DFT results

Cu replacing Sn in tetragonal rutile SnO2 was studied in DD-RSH-CAM (remark: less sure for a partly filled d or f shell; the host's gap may be too wide; this method missed its lab check), where its transition level above valence band (+1/0) equals 1.55 eV, its transition level below conduction band (+1/0) equals 2.60 eV, its transition level above valence band (0/-1) equals 2.01 eV, its transition level below conduction band (0/-1) equals 2.13 eV, its transition level above valence band (-1/-2) equals 2.82 eV and its transition level below conduction band (-1/-2) equals 1.32 eV.
Within HSE06, Mn-for-Hf substitution in a freestanding 1T-phase HfS2 monolayer (remark: one charge is never the lowest in HSE06 (negative U); such values missed their lab check) is found to have a transition level above valence band (+2/+1) of 0.12 eV, a transition level below conduction band (+2/+1) of 2.06 eV and a transition level relative to the vacuum level (+2/+1) of -6.93 eV.
Within HSE06, Al replacing Si in β-Si3N4 in P63/m (remark: the host's gap may be too narrow; not checked against measurements) is found to have a transition level above valence band (0/-1) of 0.61 eV and a transition level below conduction band (0/-1) of 5.16 eV.
Within DD-r²SCAN, Na replacing Ga in wurtzite GaN in P63mc (energetically preferred configuration in each charge state) (remark: not checked against measurements) is found to have a transition level above valence band (-1/-2) of 1.58 eV, a pressure coefficient of the transition level's height above the valence band (-1/-2) of 1 meV/GPa and a pressure coefficient of the transition level's depth below the conduction band (-1/-2) of 37 meV/GPa.
Within G0W0@r²SCAN + r²SCAN relaxation energies, Pt at an interstitial site in rock-salt MgO (remark: a lower state may be missing; the guest may have taken a host atom's site; spin-orbit coupling matters here, and is left out; less sure for a partly filled d or f shell; an unsure finite-size correction; the host's gap may be too narrow; not converged with the cell's size; not checked against measurements) is found to have a transition level above valence band (+4/+2) of 1.13 eV.
As replacing W in 2H-WS2 was studied in r²SCAN+rVV10 with HSE06 band edges (remark: this method missed its lab check), where its transition level above valence band (0/-1) equals 0.42 eV and its transition level below conduction band (0/-1) equals 1.16 eV.
amorphous indium gallium zinc oxide (In:Ga:Zn = 5:1:6 in atomic ratio) with interstitial oxygen (at a site where it rests at charge 0 as a peroxide ion, with O bonded to Zn at 1.97 Å, Zn at 1.99 Å, and O bonded to In at 2.15 Å, In at 2.24 Å) was studied in HSE06 (remark: a learned potential made the glass; not checked against measurements, and a related check on crystals missed; one site in one model), where its transition level above valence band (0/-2) equals 1.80 eV.
Within HISS, vanadium replacing Si in 4H-SiC (k configuration on the Si sublattice, M(q = +1) = 0 μ_B, M(q = 0) = 1 μ_B) (remark: this method missed its lab check) is found to have a transition level above valence band (+1/0) of 1.00 eV and a transition level below conduction band (+1/0) of 2.68 eV.
Within HSE06, B on O's site in Dy2O3 in Ia-3 (remark: an unsure finite-size correction; the host's gap may be too narrow; 4f levels left out) is found to have a transition level above valence band (+5/+4) of 2.40 eV and a transition level below conduction band (+5/+4) of 3.07 eV.
C replacing S in wurtzite CdS was studied in G0W0@r²SCAN + r²SCAN+rVV10 relaxation energies (remark: not converged with the cell's size; not checked against measurements), where its transition level above valence band (+3/+2) equals 0.39 eV.
A Zn-on-In antisite in indium gallium zinc oxide (InGaZnO4) in P2/m (cations ordered, In site, first shell of 6 O with mean distance 2.19 Å, m_tot = 1 μB at q = 0 and 0 μB at q = -1, metastable (not lowest-energy) state at q = -1) was studied in HISS (remark: this method missed its lab check), where its transition level above valence band (0/-1) equals 0.97 eV and its transition level below conduction band (0/-1) equals 3.07 eV.
Within dielectric-dependent range-separated hybrid r²SCAN, the Zr_Cl substitutional defect in freestanding single-layer β-ZrNCl (remark: depends on the cell's size; such values missed their lab check) is found to have a transition level above valence band (+2/+1) of 2.45 eV, a transition level below conduction band (+2/+1) of 1.43 eV and a transition level relative to the vacuum level (+2/+1) of -5.52 eV.
Within HSE06, Ag at an interstitial site in m-HfO2 (total spin moment of 0 μB in the +3 charge state and 1 μB in the +2 charge state) is found to have a transition level above valence band (+3/+2) of 1.09 eV and a transition level below conduction band (+3/+2) of 4.63 eV.
Within r²SCAN+rVV10+SOC, Se adatom on free-standing monolayer 2H-MoS2 (remark: such values missed their lab check) is found to have a transition level above valence band (+1/0) of -0.29 eV, a transition level below conduction band (+1/0) of 2.02 eV and a transition level relative to the vacuum level (+1/0) of -6.41 eV.
Measurements on Si (Fd-3m) find a defect level below the conduction band of 306.63 meV (for Se, neutral substitutional donor, ground state 1s(A1), photothermal ionisation spectroscopy) and a defect level below the conduction band of 306.7 meV (for Se, donor, optical ionisation energy). Se at a substitutional site in Si-I (total spin moment of 1 μB in the +1 charge state and 0 μB in the 0 charge state) was studied in HISS (remark: this method missed its lab check), where its transition level above valence band (+1/0) equals 1.19 eV and its transition level below conduction band (+1/0) equals 0.23 eV.
Mg_Si in free-standing monolayer MoSi2N4 was studied in rev-vdW-DF2 (remark: an unsure charge correction; such values missed their lab check), where its transition level above valence band (-1/-2) equals 1.17 eV, its transition level below conduction band (-1/-2) equals 0.60 eV and its transition level relative to the vacuum level (-1/-2) equals -4.41 eV.